Computed values

According to r2SCAN+rVV10, C₈H₃F₂NO [P2₁2₁2₁] has an a-axis hole effective mass of 4.2 m₀ and a hole effective mass along the b axis of 17 m₀.
According to r2SCAN+rVV10, C₁₀H₉NO₅S [P-1] has a hole effective mass mh* at 2° from [010] of 9.0 m₀ and an effective hole mass 12° away from the [10−1] direction of 46 m₀.
At the r2SCAN+rVV10 level, thallium silver ruthenium chloride (TlAg₂RuCl₈) [P2/m] shows an effective hole mass 2° away from the [101] direction of 0.80 m₀, a hole effective mass along the b axis of 1.4 m₀ and an effective hole mass 5° away from the [10−1] direction of 17 m₀.
At the r2SCAN+rVV10 level, Sc2H2Br3Cl [P3m1] shows a mh* (ab plane) of 1.8 m₀ and a hole mass parallel to the c-axis of 0.93 m₀.
At the r2SCAN+U+rVV10 level, MnGa2Br6Cl2 [C2/m] shows a hole effective mass along the b axis of 1.9 m₀ and an effective hole mass 18° away from the [10−1] direction of 5.2 m₀.
According to r2SCAN+U+rVV10, Hg2CrF8 [C2/m] has an effective mass of holes at 23° to the ab-plane normal of 1.7 m₀ and an effective hole mass 2° away from the [10−1] direction of 2.1 m₀.
According to DFT-r2SCAN, TlCeO(PO₄) [C2/c] has a hole effective mass along the b axis of 2.0 m₀, an effective hole mass 9° away from the [101] direction of 3.1 m₀ and an effective hole mass 4° away from the [10−1] direction of 3.9 m₀.
At the r2SCAN+rVV10 level, Ba₃Ge₂P₄ [C2/c] shows an a-axis hole effective mass of 1.0 m₀, an effective hole mass along the ab-plane normal of 1.5 m₀ and a hole effective mass along the b axis of 2.2 m₀.
At the r2SCAN+rVV10 level, C₅H₁₁N₁₃O₇ [P-1] shows a m* of holes at 12° from the c-axis of 4.9 m₀, an effective mass of holes at 12° to the bc-plane normal of 17 m₀ and a hole effective mass at 2° from the normal to the ac plane of 44 m₀.
At the r2SCAN+U level, CoAuO2 [R-3m] shows a mh* (ab plane) of 0.41 m₀ and a hole mass parallel to the c-axis of 2.9 m₀.
According to DFT-r2SCAN, Ca2MgWN4 [Pmn21] has a hole effective mass along the b axis of 1.6 m₀, a hole mass parallel to the c-axis of 2.4 m₀ and an a-axis hole effective mass of 9.7 m₀.
At the DFT-r2SCAN level, rubidium palladium hydride (RbPdH) [Cmcm] shows a hole mass parallel to the c-axis of 0.56 m₀.
According to DFT-r2SCAN, Sr₃B₆O₁₁(OH)₂ [P-1] has a hole effective mass at 4 degrees from the crystallographic a direction of 5.0 m₀ and a hole effective mass at 7° from the normal to the ac plane of 10 m₀.
According to r2SCAN+rVV10, lanthanum manganese indium selenide (LaMnInSe₃) [Pnma] has a hole effective mass along the b axis of 0.96 m₀, a hole mass parallel to the c-axis of 1.4 m₀ and an a-axis hole effective mass of 1.6 m₀.
At the r2SCAN+rVV10 level, As₂Se₂S [R-3m] shows a mh* (ab plane) of 0.42 m₀ and a hole mass parallel to the c-axis of 0.41 m₀.
According to r2SCAN+rVV10, C₁₂H₁₆Cl₂N₂O [P-1] has an effective hole mass 18° away from the [1−10] direction of 12 m₀ and an effective hole mass 12° away from the [110] direction of 19 m₀.